[r²SCAN+rVV10] a free-standing (101) film of 7 cation layers cut from polar orthorhombic (Pca21) HfO2, polar axis c, bare (remark: not checked against measurements; it may have no barrier to the lower form; only metastable): effective coordination number in cation layer 1 (counted from the polarization's positive face) = 5.3, effective coordination number in cation layer 2 (counted from the polarization's positive face) = 6.6, effective coordination number in cation layer 3 (counted from the polarization's positive face) = 6.7, effective coordination number in cation layer 4 (counted from the polarization's positive face) = 6.6, effective coordination number in cation layer 5 (counted from the polarization's positive face) = 6.6, effective coordination number in cation layer 6 (counted from the polarization's positive face) = 6.1
[r²SCAN+rVV10] free-standing (100) slab of polar orthorhombic (Pca21) Hf0.5Zr0.5O2 with 6 cation layers, polar axis c, Hf and Zr in alternate planes, with 1 HCl taken up on each face per 26 Å² cell (remark: not checked against measurements): effective coordination number in cation layer 1 (counted from the polarization's positive face) = 6.1, effective coordination number in cation layer 2 (counted from the polarization's positive face) = 6.5, effective coordination number in cation layer 3 (counted from the polarization's positive face) = 6.7, effective coordination number in cation layer 4 (counted from the polarization's positive face) = 6.7, effective coordination number in cation layer 5 (counted from the polarization's positive face) = 6.5, effective coordination number in cation layer 6 (counted from the polarization's positive face) = 6.0
[r²SCAN+rVV10] unsupported (010) nanosheet comprising 2 cationic layers of orthorhombic Pbcn-ZrO2, indexed on a 5.0 × 5.6 × 5.2 Å cell, bare (remark: not checked against measurements; the Pbcn crystal isn't quite a minimum; the film left that phase as it relaxed, and what it became depends on the search): effective coordination number in cation layer 1 (counted from the surface, mean of both faces) = 4.5